DFT results

RPBE on rescaled r2SCAN geometries run on TaC (Fm3̄m) (remark: not checked against measurements) finished: bulk ballistic G/A along [11̄0] (T = 300 K) = 1.06 ×10¹⁵ S/m²
PBEsol on rescaled r2SCAN geometries run on Pt2Al3 (P-3m1) (remark: not checked against measurements) finished: bulk ballistic G/A along [112̄0] (T = 300 K) = 0.485 ×10¹⁵ S/m²
DFT (r2SCAN) run on Ti (P6₃/mmc) (remark: not checked against measurements) finished: bulk ballistic G/A along [101̄0] (T = 300 K) = 0.595 ×10¹⁵ S/m²
RPBE on rescaled r2SCAN geometries run on Al₃Ir (P6₃/mmc) (remark: not checked against measurements) finished: bulk ballistic G/A along [112̄0] (T = 300 K) = 0.259 ×10¹⁵ S/m²